Formula; Symmetry; Case; Functional; Remark; Result
clean (110)-oriented RuAl surface; -; C atom (bonded to 2 H, C and Ga) of intact adsorbed GaEt3, adsorbed at a surface density of 1.00 × 10¹⁴ per cm²; r2SCAN+rVV10; "partly dissociated, with a bond stretched by over 18%; at best metastable, as a reacted form is lower"; "bond length C-H 1.10 Å; bond length C-C 1.52 Å; bond length C-Ga 2.00 Å; height above the adsorbate-free surface's top heavy atom 3.4 Å"
p(2×2) asymmetric-dimer reconstruction of clean Si(100); -; C atom (bonded to 3 H and N) of intact adsorbed MeNH2, adsorbed at a surface density of 0.85 × 10¹⁴ per cm²; r2SCAN+rVV10; -; "bond length C-H 1.09 Å; bond length C-N 1.49 Å; height above the adsorbate-free surface's top heavy atom 1.4 Å"
α-cristobalite SiO2 (101) with silanol number αOH = 4.9 nm⁻² (single silanols); -; "C atom (in C8H21HfN2O; bonded to 2 H, N and C; one of 4 alike) of the adsorbed product of the step O-Hf(NEt2)3* + H2O → O-Hf(NEt2)2(OH)* + HNEt2 (earlier: Hf(NEt2)4 binds at O-H and loses NEt2 as HNEt2), adsorbed at a surface density of 0.61 × 10¹⁴ per cm²"; r2SCAN+rVV10; the product may have lower forms; "bond length C-H 1.10 Å; bond length C-N 1.46 Å; bond length C-C 1.53 Å; height above the adsorbate-free surface's top heavy atom 2.1 Å"
hydroxyl-covered anatase TiO2(001) with a terminal OH density of 4.7 × 10¹⁴ cm⁻²; -; "C atom (in C6H19N2Si, which has no bond to the surface; bonded to 3 H and Si; C-Si 1.85 Å) of reacted SiMe2(NMe2)2 (turned into C6H19N2Si (with H from the slab, with no bond to the surface)), adsorbed at a surface density of 0.78 × 10¹⁴ per cm²"; r2SCAN+rVV10; "the real surface's full reconstruction is left out; other products may be lower"; "bond length C-H 1.09 Å; height above the adsorbate-free surface's top heavy atom 2.8 Å"
surface-hydroxylated (0001) α-Al2O3 (areal density of bridging OH = 15.3 nm⁻²); -; "C atom (in C3H8HfN; bonded to 2 H, N and C) of the adsorbed product of the step O-H* + (O)2Hf(NEtMe)2* → (O)3Hf(NEtMe)* + HNEtMe (earlier: Hf(NEtMe)4 binds at O-H and loses NEtMe as HNEtMe, then the grafted group loses NEtMe as HNEtMe to another O-H), adsorbed at a surface density of 0.73 × 10¹⁴ per cm²"; r2SCAN+rVV10; the product may have lower forms; "bond length C-H 1.10 Å; bond length C-N 1.45 Å; bond length C-C 1.52 Å; height above the adsorbate-free surface's top heavy atom 3.9 Å"
Ru(0001) with one hcp-bound O atom per four top-layer Ru atoms (2×2 periodicity); -; "C atom (in CH3Al; bonded to 3 H and Al) of reacted AlHMe2 (split into CH4Al (on O and Ru) and CH3 (on Ru)), adsorbed at a surface density of 0.99 × 10¹⁴ per cm²"; r2SCAN+rVV10; other products may be lower; "bond length C-H 1.09 Å; bond length C-Al 1.93 Å; height above the adsorbate-free surface's top heavy atom 2.8 Å"
gaseous bis(tert-butylamino)silane (SiH2(NHtBu)2); -; "C atom (bonded to 3 H and C; one of 6 alike), free gas-phase molecule"; r2SCAN+rVV10; -; "bond length C-H 1.09 Å; bond length C-C 1.53 Å"
hydroxylated m-HfO2(-111) slab with 2.3 singly coordinated and 2.3 bridge-bonded OH groups per nm² of surface; -; "C atom (bonded to 2 H, C and Al; C-C 1.54 Å, C-Al 2.01 Å) of intact adsorbed AlEt3, adsorbed at a surface density of 0.76 × 10¹⁴ per cm²"; r2SCAN+rVV10; a bond of the surface opens; "bond length C-H 1.10 Å; height above the adsorbate-free surface's top heavy atom 1.0 Å"
Mo(110) with half a monolayer of O adsorbed at three-fold hollows in a (2×1) pattern; -; "C atom (in C2H5O; bonded to 3 H and C) of reacted SiMe3(OEt) (split into C3H9Si (on O) and C2H5O (on Mo)), adsorbed at a surface density of 0.89 × 10¹⁴ per cm²"; r2SCAN+rVV10; other products may be lower; "bond length C-H 1.09 Å; bond length C-C 1.51 Å; height above the adsorbate-free surface's top heavy atom 2.2 Å"
zinc-blende GaAs; F-43m; C on As's site next to interstitial H, charge 0, C3v symmetry; RPBE at r2SCAN's lattice; -; bond length C-H (at the defect, 64-site cell, one k-point) 1.112 Å
bare W(110); -; "C atom (in CH3Ga; bonded to 3 H and Ga) of reacted GaMe3 (split into CH3Ga (on W) and 2 × CH3 (on W)), coverage 0.88 per nm²"; r2SCAN+rVV10; other products may be lower; "bond length C-H 1.09 Å; bond length C-Ga 1.96 Å; height above the adsorbate-free surface's top heavy atom 3.9 Å"
adsorbate-free Cu (111) facet; -; "C atom (in C5H5Mg; bonded to H, 2 C and Mg; one of 5 alike) of reacted MgCp2 (split into C5H5Mg (on Cu) and C5H5 (on Cu)), adsorbed at a surface density of 1.14 × 10¹⁴ per cm²"; r2SCAN+rVV10; other products may be lower; "bond length C-H 1.08 Å; bond length C-C 1.42 Å; bond length C-Mg 2.34 Å; height above the adsorbate-free surface's top heavy atom 4.2 Å"
clean (100)-oriented TiN surface; -; C atom (bonded to 3 H and C) of intact adsorbed butanal, adsorbed at a surface density of 0.86 × 10¹⁴ per cm²; r2SCAN+rVV10; -; "bond length C-H 1.09 Å; bond length C-C 1.52 Å; height above the adsorbate-free surface's top heavy atom 4.0 Å"
bare amorphous InGaZnO4; -; "C atom (bonded to H, N and 2 C; one of 2 alike) of intact adsorbed SiH3(NiPr2), coverage 0.86 per nm²"; r2SCAN+rVV10; "one small patch, and a learned potential made the glass; partly dissociated, with a bond stretched by over 18%; at best metastable, as a reacted form is lower; a bond of the surface opens"; "bond length C-H 1.10 Å; bond length C-N 1.51 Å; bond length C-C 1.53 Å; height above the adsorbate-free surface's top heavy atom 1.8 Å"
gaseous chlorotrimethylsilane (SiMe3Cl); -; "C atom (bonded to 3 H and Si; one of 3 alike), free gas-phase molecule"; r2SCAN+rVV10; -; "bond length C-H 1.09 Å; bond length C-Si 1.86 Å"
gaseous tris(acetylacetonato)rhodium (Rh(acac)3); -; "C atom (bonded to 3 H and C; one of 6 alike), free gas-phase molecule"; r2SCAN+rVV10; -; "bond length C-H 1.09 Å; bond length C-C 1.50 Å"